Computed values

* wurtzite AlN co-doped with Ca (4.17% of cation sites) and Zr (4.17% of cation sites), stress-free, one quasi-random Al44Ca2Zr2N48 cell: r2SCAN+rVV10 (remark: this method missed its lab check) piezoelectric coupling coefficient kt^2 9.1 %
* wurtzite Al0.67Sc0.33N with B on 4.17% of the cation sites, stress-free, one quasi-random Al30Sc16B2N48 cell: GGA-PBEsol (remark: the same calculation in r2SCAN+rVV10 missed its lab check) piezoelectric coupling coefficient kt^2 25.9 %
* wurtzite AlN with Mg on 8.33% of the cation sites and Si on 8.33% of the cation sites, stress-free, one quasi-random Al40Mg4Si4N48 cell: HSE (remark: the same calculation in r2SCAN+rVV10 missed its lab check) piezoelectric coupling coefficient kt^2 7.1 %
* wurtzite AlN co-doped with In (4.17% of cation sites) and Gd (4.17% of cation sites), stress-free, one quasi-random Al44In2Gd2N48 cell: LDA (remark: the same calculation in r2SCAN+rVV10 missed its lab check) piezoelectric coupling coefficient kt^2 8.1 %
* wurtzite AlN co-doped with Ca (8.33% of cation sites) and Ti (8.33% of cation sites), (0001) film at +1% biaxial strain, one quasi-random Al40Ca4Ti4N48 cell: r2SCAN+rVV10 (remark: this method missed its lab check) piezoelectric coupling coefficient kt^2 11.6 %
* wurtzite AlN co-doped with Zn (8.33% of cation sites) and Zr (8.33% of cation sites), (0001) film at -3% biaxial strain, one quasi-random Al40Zn4Zr4N48 cell: r2SCAN+rVV10 (remark: this method missed its lab check) piezoelectric coupling coefficient kt^2 3.8 %
* wurtzite AlN with Yb on 16.7% of the cation sites, stress-free, one quasi-random Al40Yb8N48 cell: LDA (remark: the same calculation in r2SCAN+rVV10 missed its lab check) piezoelectric coupling coefficient kt^2 12.9 %
* hexagonal wurtzite GaN having Ca on 6.25% of its cation sites and compensating vacancies on 2.08% of its N sites, stress-free, one quasi-random Ga45Ca3N47 cell: r²SCAN (remark: not checked against measurements) piezoelectric coupling coefficient kt^2 2.9 %
* wurtzite GaN with In on 33.3% of the cation sites, (0001) film at 0% biaxial strain, one quasi-random Ga32In16N48 cell: r²SCAN (remark: not checked against measurements) piezoelectric coupling coefficient kt^2 2.4 %
* hexagonal wurtzite Al0.75Sc0.25N having Mg on 6.25% of its cation sites and compensating vacancies on 2.08% of its N sites, stress-free, one quasi-random Al33Sc12Mg3N47 cell: r2SCAN+rVV10 (remark: this method missed its lab check) piezoelectric coupling coefficient kt^2 19.1 %
* wurtzite AlN co-doped with Zn (16.7% of cation sites) and Si (16.7% of cation sites), stress-free, one quasi-random Al32Zn8Si8N48 cell: GGA-PBEsol (remark: the same calculation in r2SCAN+rVV10 missed its lab check) piezoelectric coupling coefficient kt^2 4.6 %
* wurtzite GaN co-doped with Mg (8.33% of cation sites) and Ti (8.33% of cation sites), (0001) film at +2% biaxial strain, one quasi-random Ga40Mg4Ti4N48 cell: GGA-PBEsol (remark: not checked against measurements) piezoelectric coupling coefficient kt^2 5.0 %
* wurtzite AlN co-doped with Mg (16.7% of cation sites) and Ta (8.33% of cation sites), (0001) film at -1% biaxial strain, one quasi-random Al36Mg8Ta4N48 cell: r²SCAN (remark: the same calculation in r2SCAN+rVV10 missed its lab check) piezoelectric coupling coefficient kt^2 7.6 %
* wurtzite GaN with Gd on 25% of the cation sites, stress-free, one quasi-random Ga36Gd12N48 cell: GGA-PBEsol (remark: not checked against measurements) piezoelectric coupling coefficient kt^2 6.4 %
* Si-doped wurtzite Al0.75Sc0.25N with Si on 6.25% of cation sites and charge-compensating vacancies on 2.08% of cation sites, (0001) film at +2% biaxial strain, one quasi-random Al32Sc12Si3N48 cell: r2SCAN+rVV10 (remark: this method missed its lab check) piezoelectric coupling coefficient kt^2 25.9 %
* wurtzite GaN with Zn on 16.7% of the cation sites and Zr on 16.7% of the cation sites, (0001) film at -2% biaxial strain, one quasi-random Ga32Zn8Zr8N48 cell: r2SCAN+rVV10 (remark: not checked against measurements) piezoelectric coupling coefficient kt^2 3.9 %